First-principles data

HSE06 on r²SCAN geometries run on non-crystalline In-Ga oxide of metal composition In:Ga = 1:1, O atom (bonded to 2 In and 2 Ga; to 1 In and 2 Ga without the defect; 3.08 Å from the defect) at an O vacancy (charge +2; the missing O was bonded to 3 In; nearest metals In at 2.7 Å, In at 2.7 Å, Ga at 2.8 Å, In at 2.9 Å and In at 3.2 Å) (remark: such values missed their lab check; a learned potential made the glass) finished: nuclear quadrupole coupling constant C_Q of ¹⁷O = 4.02 MHz
GGA-PBEsol run on Fe at the Σ19 (116)[1-10] symmetric tilt grain boundary in bcc Mo, one solute atom per 0.61 nm² (remark: only its sign in r2SCAN was checked against measurements) finished: Rice-Wang change in work of separation per solute atom, solute left in its as-cleaved position (negative if embrittling) = 0.59 eV
HSE06-D3(BJ)//r²SCAN+rVV10 with a CCSD(T) cluster correction run on amorphous SiO2 surface with 1.4 free OH/nm², etch step (*O)SiF3 + HF(g) + HF(g) → *OH + HF(g) + SiF4(g) (HF breaking the last Si-O back bond, with a second HF as the proton's relay; once the site has reacted with 2 HF), at the Si that starts bonded to F at 1.56, F at 1.57, F at 1.58 and O at 1.59 Å, whose 1.59 Å bond breaks, 1.45 nm² cell (remark: r2SCAN+rVV10 missed its lab check on barriers; a higher saddle may lie on the way; one patch of a glass that a learned potential made; one site of one small amorphous model; the surface is metastable, as it has a lower form) finished: activation energy E_a with respect to the adsorbed reactant state = 1.32 eV, ΔE_TS vs. isolated reactants = 0.24 eV, reverse barrier from the adsorbed products = 1.00 eV, max(E_later − E_earlier) over all pairs of states on the reaction pathway, desorption included = 1.32 eV
binary-encounter-Bethe (BEB) theory on G0W0 levels//ωB97X-D3(BJ) run on gaseous PtS2, name: platinum disulfide (remark: not checked against measurements; spin-contaminated) finished: k_iz (Maxwellian, T_e = 2 eV) = 5.2e-16 m³/s, k_iz (Maxwellian, T_e = 3 eV) = 4e-15 m³/s, k_iz (Maxwellian, T_e = 5 eV) = 2.4e-14 m³/s, k_iz (Maxwellian, T_e = 10 eV) = 1.1e-13 m³/s
B3LYP-D4/C-PCM run on first transition structure for solution-phase (water) oxidation of the Si–Si linkage of SiH2(SiH3)–SiH3, a silicon cluster model, by HO2⁻, 1 further explicit water, etchant at 1 mol/L, multistep oxidation; at this point: Si-O forms finished: silicon–silicon separation along the bond to the leaving group = 2.331 Å, unsigned wavenumber of the imaginary mode = 79 cm^-1
r²SCAN on r²SCAN+rVV10 geometries run on clean α-Al2O3(0001), C atom (bonded to 3 H and Al, and to Al of the surface) of intact adsorbed AlMeCl2, coverage 0.73 per nm² finished: ground-state q_Bader(C) = -0.81 e, net Bader charge of the core-ionized carbon atom, core-hole charge included = -1.43 e, Bader electrons gained by the adsorbate upon core-hole creation (overestimates the charge transfer) = 0.16
r²SCAN with a full core hole run on non-crystalline In-Ga oxide of metal composition In:Ga = 2:1, O atom (neighbours Ga at 1.81 Å (which has 4 O), Ga at 2.00 Å (5 O), In at 2.19 Å (6 O)), defect-free, quenched sample 1, 1 eV broadening, energy scale calibrated to ZnO's measured peak (remark: not checked against measurements; a learned potential made the glass) finished: absolute height of the 1st of 2 peaks in the oxygen K-edge absorption spectrum = 1.20 Mb, oxygen K-edge photoabsorption cross section at peak 2 of 2 = 0.69 Mb
r²SCAN ΔSCF on r²SCAN+rVV10 geometries run on clean Ir(111), C atom (in C5H5Mg; bonded to H, 2 C and Mg; one of 5 alike) of reacted MgCp2 (split into C5H5Mg (on Ir) and C5H5 (on Ir)), coverage 0.98 per nm² (remark: its lab check passed, but had no case like this; other products may be lower; a charge-transfer final state, so the main line may lie higher) finished: C 1s BE (vs. E_F, one-point calibration to experiment) = 284.05 eV
r²SCAN run on baddeleyite-type HfO2, defect pair of Ba substituting for Hf and Ta substituting for Hf, charge -1 (remark: such values missed their lab check) finished: initial-state O 1s core-level binding energy shift relative to the pristine crystal for an atom 1.3 Å from the defect center = -0.15 eV, initial-state O 1s core-level binding energy shift relative to the pristine crystal for an atom 1.5 Å from the defect center = 0.02 eV, initial-state O 1s core-level binding energy shift relative to the pristine crystal for an atom 2.4 Å from the defect center = 0.30 eV, initial-state O 1s core-level binding energy shift relative to the pristine crystal for an atom 2.6 Å from the defect center = -0.12 eV, initial-state O 1s core-level binding energy shift relative to the pristine crystal for an atom 2.9 Å from the defect center = -0.91 eV, initial-state O 1s core-level binding energy shift relative to the pristine crystal for an atom 3.0 Å from the defect center = -0.51 eV
DFT-LDA run on polar Pca2₁ ZrO2 with cation-site fractions of 9.38% La and 9.38% V, stress-free, one quasi-random Zr26La3V3O64 cell, single domain, axis 1 the long one and 3 along the polarization as counted from fluorite (remark: not checked against measurements) finished: elastic constant C11 = 233 GPa, elastic constant C22 = 308 GPa, elastic constant C33 = 334 GPa, elastic constant C23 = 119 GPa, elastic constant C13 = 88 GPa, elastic constant C12 = 91 GPa
LC-ωPBE run on silicon dangling bond back-bonded to three silicon atoms near the interface of HfO2 with Si(001), 0.6 Å into the Si from interface 1, the upper (001) face of Si against HfO2, total charge 0, reaction: Si• + NH3 → Si-NH2 + H (remark: one path at one site in one model; the bonds that change differ from those named; the released atom ends up bonded, not free; not checked against measurements) finished: apparent reaction barrier measured from the isolated neutral dangling bond and gaseous NH3 = 1.57 eV
HSE06-D3(BJ)//r²SCAN+rVV10 run on CoCl2(10-14) with one added CoCl2 unit, ligand transfer Cl* + HCOOH → HCOO* + HCl, which hands HCOO to the added Co atom (originally bonded to 4 Cl), 1.49 nm² cell (remark: not checked against measurements) finished: adsorption energy before reaction (negative if bound) = -1.27 eV, ΔE_r from isolated reactants to desorbed products = 0.11 eV, ΔE from separated reactants to adsorbed products, prior to desorption = -0.17 eV, E_des of the gaseous product = 0.27 eV